F-terminated amorphous HfO₂ (6.7 F nm⁻²), reaction BuSH → SBu* + H* (by S-H scission; BuSH = butanethiol), 1.19 nm² cell, gas at 10 Pa; transition-state theory on optB88-vdW//r2SCAN+rVV10 (remark: r2SCAN+rVV10 missed its lab check on sticking probabilities; includes a rearrangement of the surface; one patch of a glass that a learned potential made; the product can fall back, so it assumes a further step that takes 1 s; the slab has a lower form; with estimated vibrations); log10 of the net rate per site in s⁻¹, ignoring competing reactions (150 °C): -11.3; log10 of the net rate per site in s⁻¹, ignoring competing reactions (250 °C): -10.6; log10 of the net rate per site in s⁻¹, ignoring competing reactions (350 °C): -11.2; log10 of the net rate per site in s⁻¹, ignoring competing reactions (450 °C): -11.6
isolated neutral Mn–Ba atom pair, lowest electronic state found, head-on collision, by centre-of-mass energy; scalar-relativistic MP2 (remark: not checked against measurements); distance of closest approach (at 100 eV): 1.091 Å; distance of closest approach (at 300 eV): 0.861 Å; distance of closest approach (at 1000 eV): 0.621 Å; distance of closest approach (at 3000 eV): 0.4459 Å
InGaZnO4 (space group P2/m), Mn on Ga's site, Ga and Zn ordered in rows, charge +2, spin 1, about Cs symmetry, nucleus: O with 1 Mn at 1.67 Å and 2 Zn at 2.12 Å, 1.67 Å from the atom with the most spin; r2SCAN on HSE06 geometries; quadrupole coupling eQVzz/h of ¹⁷O: 6.79 MHz; net spin on the atom (in its Voronoi cell): 0.024 electrons
CH₃CH(CH₃)NC(CH₃)NC(CH₃)CH₃(ads) on NiAl(110) with Al/Ni termination; rev-vdW-DF2 (remark: this method missed its lab check on binding energies); harmonic free energy of adsorption at 10 Pa (200 °C): -0.04 eV; harmonic free energy of adsorption at 10 Pa (300 °C): 0.30 eV; harmonic free energy of adsorption at 10 Pa (400 °C): 0.63 eV
gas-phase dissociation IrMeCl → IrMe + Cl; PBE0-D3(BJ)//ωB97X-D3(BJ) (remark: not checked against measurements; a ground state's spin is unsure); bond dissociation energy at 0 K: 3.41 eV
isolated neutral Fe–Te atom pair, lowest electronic state found; scalar-relativistic r2SCAN; energy of the next electron configuration found above the lowest (0.35 Å apart): 0.28 eV; energy of the next electron configuration found above the lowest (0.45 Å apart): 0.77 eV; energy of the next electron configuration found above the lowest (0.5 Å apart): 0.71 eV; energy of the next electron configuration found above the lowest (0.6 Å apart): 0.99 eV; energy of the next electron configuration found above the lowest (0.7 Å apart): 0.42 eV; energy of the next electron configuration found above the lowest (0.8 Å apart): 0.78 eV
CCN adsorbed on the Al-terminated θ-CuAl₂(001) surface; rev-vdW-DF2 (remark: this method missed its lab check); formation energy (against CH4(g), NH3(g) and H2(g)): 3.13 eV
CaMgSi₂O₆ (amorphous), reaction Mg-O + H2O → Mg-OH + H-O of one molecule with one Mg-O bond, at one 2.01 Å bond picked as typical, with the attacked Mg bonded to 6 O, and the leaving O to 1 Si, 2 Mg and 1 Ca at angles of 100°, 110° and 126° to the bond; r2SCAN+rVV10 (remark: not checked against measurements; a learned potential made the glass; other bonds change too; the search is unsure in glasses with a metal); energy of the molecule beside the bond before it reacts (relative to the free gas and the empty glass): -0.03 eV
tetragonal Nb₄N₃ (space group I4/mmm), Ruᵢ migration; r²SCAN (remark: not checked against measurements); migration barrier (in all three dimensions): 3.16 eV; solution energy at the highest saddle (against bulk Ru): 8.42 eV
gaseous PtBr2, name: platinum dibromide; binary-encounter-Bethe (BEB) theory on Hartree-Fock orbitals with an ωB97M-V threshold (remark: not checked against measurements; Hartree-Fock's electronic state may differ from DFT's); peak total electron-impact ionization cross section: 12.5 Å²; electron energy at the peak of the ionization cross section: 68 eV
HfSiO4 (space group I41/amd), F on O's site next to interstitial H, in its lowest form at each charge; DD-r2SCAN (remark: not checked against measurements); relaxation volume (charge 0): 2.2 Å³; slope of the formation energy with tensile biaxial strain in the (001) plane (charge 0): 0 meV/%; slope of the formation energy with tensile strain under uniaxial stress along [100] (charge 0, minimum over orientations): -7 meV/%; slope of the formation energy with tensile strain under uniaxial stress along [100] (charge 0, maximum over orientations): 7 meV/%
TaNF₂ on N-terminated ε-TaN(10-11); r2SCAN+rVV10//rev-vdW-DF2 (remark: the same calculation in rev-vdW-DF2 missed its lab check); formation energy (against Ta(s), HF(g), NH3(g) and H2(g)): -5.65 eV
amorphous In-Zn-O with In:Zn = 1:5, Zn atom (bonded to 4 O; 3.89 Å from the defect) at an O vacancy (charge +2; the missing O was bonded to 4 Zn; nearest metals Zn at 2.0 Å, Zn at 2.4 Å, Zn at 2.4 Å, Zn at 2.5 Å and Zn at 3.2 Å); LAK on r2SCAN geometries (remark: such values missed their lab check; a learned potential made the glass; includes a lasting rearrangement of the glass); quadrupole coupling C_Q of ⁶⁷Zn: -20.9 MHz
hydroxylated α-cristobalite SiO₂(101) with 4.9 single silanols per nm², reaction O-WF5* + H2O + H2O → O-WF4(OH)* + HF + H2O (co-reactant's ligand exchange; following O-H* + WF6 → O-WF5* + HF; the grafted W is bonded to one O of the surface), 1.63 nm² cell; RPBE//r2SCAN+rVV10 (remark: not checked against measurements); co-adsorption energy of both molecules before reaction (negative if bound): -0.74 eV; reaction energy (from the separated reactants to the separated products): 0.23 eV; reaction energy (from the separated reactants to the separated products, at the best site found): 0.20 eV; reaction energy (from the separated reactants to the adsorbed products, before desorption): -0.63 eV; desorption energy of both gaseous products: 0.87 eV
clean TiN (100) facet, MoO2Br2 adsorbed on a full inhibitor layer of acetylacetone (enol) (bound by Hacac → C5H7O2* + ½ H2; 3.4 per nm²), less one molecule per cell,, 1.78 nm² cell; r2SCAN+rVV10 (remark: not checked against measurements; the adsorbed precursor is ionized, so this holds only at about one per cell); molecular adsorption energy (negative if bound): -1.18 eV
bixbyite In₂O₃ (space group Ia-3), Sn(In)–Vac(In) complex, in the lowest form on its migration path; r²SCAN (remark: a rival form or path lies close; not checked against measurements); lowest principal value of the elastic dipole (positive if it expands the crystal) (charge -2, Fermi level at the valence band top): 0.0 eV; middle principal value of the elastic dipole (positive if it expands the crystal) (charge -2, Fermi level at the valence band top): 1.9 eV; highest principal value of the elastic dipole (positive if it expands the crystal) (charge -2, Fermi level at the valence band top): 7.4 eV